Simulation summary

simple cubic Bi was studied in WC (remark: doubtful), where its D(E) averaged from about 0.4 eV below to about 0.4 eV above E_F equals 0.608 states/eV per atom.

In3ZrN4 in Pm-3m was studied in DFT-PBE, where its D(E) averaged from about 0.4 eV below to about 0.4 eV above E_F equals 0.259 states/eV per atom and its alloy formation enthalpy from the Fm-3m parent compounds ZrN and InN equals 134.5 meV/atom.

Within DFT (LDA), beta-AlCo (remark: doubtful) is found to have a D(E) averaged from about 0.4 eV below to about 0.4 eV above E_F of 0.436 states/eV per atom.

Within DFT (LDA), TiNb3H8 in Pm-3m is found to have a D(E) averaged from about 0.4 eV below to about 0.4 eV above E_F of 0.336 states/eV per atom.

L10 AgPd in P4/mmm was studied in DFT-r2SCAN, where its D(E) averaged from about 0.4 eV below to about 0.4 eV above E_F equals 0.452 states/eV per atom.

Within DFT-r2SCAN, β-LiAl in Fd-3m is found to have a D(E) averaged from about 0.4 eV below to about 0.4 eV above E_F of 0.144 states/eV per atom, an unscreened plasma energy averaged over polarisation directions of 2.515 eV and a direction-averaged ρλ of 42.05 10⁻¹⁶ Ω m².

Within DFT-PBEsol, RuTi in R-3m is found to have a D(E) averaged from about 0.4 eV below to about 0.4 eV above E_F of 0.290 states/eV per atom, a G_H of 115.4 GPa, a polycrystalline Young's modulus (Hill) of 297.5 GPa, a maximum zone-centre vibrational frequency of the computational cell of 281.2 cm-1, a Hill-averaged Poisson ratio of 0.288 and a polycrystalline P-wave velocity of 6.655 km s⁻¹.

Within DFT-PBE, In2AlSc in P4/mmm is found to have a D(E) averaged from about 0.4 eV below to about 0.4 eV above E_F of 0.441 states/eV per atom and an alloy formation enthalpy from the Pm-3m parent compounds ScAl3 and ScIn3 of 56.76 meV/atom.

Within DFT-PBE, La6AlInN2 in Fm-3m is found to have a D(E) averaged from about 0.4 eV below to about 0.4 eV above E_F of 0.578 states/eV per atom, a G_H of 42.68 GPa, a polycrystalline Young's modulus (Hill) of 105.4 GPa, a maximum zone-centre vibrational frequency of the computational cell of 326.3 cm-1, a Hill-averaged Poisson ratio of 0.235 and a polycrystalline P-wave velocity of 4.457 km s⁻¹.

CuSe2 in Pa-3 was studied in DFT-PBE, where its D(E) averaged from about 0.4 eV below to about 0.4 eV above E_F equals 0.561 states/eV per atom.

Within DFT-PBE, W in Im-3m is found to have a D(E) averaged from about 0.4 eV below to about 0.4 eV above E_F of 0.476 states/eV per atom.

Within LAK, Zr in Fm-3m is found to have a D(E) averaged from about 0.4 eV below to about 0.4 eV above E_F of 1.284 states/eV per atom.